## TiSn3S4Se4 (P3m1), +1.5% biaxial strain in the (0001) plane
PBE+D3(BJ) results
energy relative to the unstrained cell: 4.136 meV/atom
mean in-plane stress, positive in tension: 1.914 GPa

## KLaSn2O6 (No. 123)
GW (G0W0 from PBE) results
computed band gap: 2.43 eV

## RhCuAl (No. 156)
PET-OMat-S (machine-learned potential) results
shear modulus (Hill average): 59.43 GPa
Young's modulus (Hill average): 157.1 GPa
elastic constant C11: 236.8 GPa
elastic constant C12: 100.5 GPa
elastic constant C13: 91.01 GPa
elastic constant C33: 289.4 GPa

## GaBAsSb (No. 160)
PET-OMat-S (machine-learned potential) results
remark: without LO-TO splitting
top optical phonon: 667 cm⁻¹

## CrI3, nanosheet, +0.75% biaxial strain in its plane
PBEsol results
electron affinity: 4.43 eV

## GaP (No. 187), at 1.5 GPa
PET-MAD-S 1.6 (machine-learned potential) results
remark: doubtful: it includes the strain energy of another functional's geometry
enthalpy relative to the P63/mmc structure: -40.85 meV/atom

## Cs2Mg2SbBi (No. 99)
PET-OMat-S (machine-learned potential) results
remark: without LO-TO splitting
top optical phonon: 234 cm⁻¹

## ScNbO4 (No. 65)
SevenNet-l3i5 (machine-learned potential) results
volume: 12.3 Å³ per atom